* Mg2In3 (space group R-3m): PBEsol (remark: doubtful) density of states N(E) averaged over approximately E_F ± 0.2 eV 0.369 states/eV per atom
* Co3SiAl2 (space group P4/mmm, no. 123): r2SCAN+SOC density of states N(E) averaged over approximately E_F ± 0.2 eV 0.324 states/eV per atom, largest on-site spin moment 0.664 Bohr magnetons, largest orbital moment magnitude on any atom 0.013 Bohr magnetons
* NiCuSb2 (space group P-3m1): HSE06 density of states N(E) averaged over approximately E_F ± 0.2 eV 0.275 states/eV per atom, average Fermi velocity 9.470 10⁵ m/s
* Ti2Co intermetallic (space group I4/mmm, no. 139), at p = 8 GPa: rev-vdW-DF2 density of states N(E) averaged over approximately E_F ± 0.2 eV 0.846 states/eV per atom, average Fermi velocity 2.777 10⁵ m/s, spin polarisation in the vicinity of the Fermi level 4.13 %, largest on-site spin moment 0.160 Bohr magnetons
* strontium palladium phosphide (SrPdP) (space group I41md, no. 109), uniaxially strained by -1.5% along [100], zero transverse strain: r2SCAN density of states N(E) averaged over approximately E_F ± 0.2 eV 0.410 states/eV per atom, strain energy 1.925 meV per atom, uniaxial stress σ (positive in tension) -1.904 GPa
* CeCoGe3 (space group I4mm), +0.5% uniaxial strain along [100]: r2SCAN+SOC density of states N(E) averaged over approximately E_F ± 0.2 eV 1.204 states/eV per atom, strain energy 0.223 meV per atom, uniaxial stress σ (positive in tension) 0.776 GPa
* cadmium cobalt oxide (CdCo2O3) (space group P3m1, no. 156): WC (remark: not the ground state) density of states N(E) averaged over approximately E_F ± 0.2 eV 0.976 states/eV per atom, spin polarisation in the vicinity of the Fermi level -84.97 %, largest on-site spin moment 2.478 Bohr magnetons
* Ga2B2N3Sb (space group R3m): PBEsol density of states N(E) averaged over approximately E_F ± 0.2 eV 0.126 states/eV per atom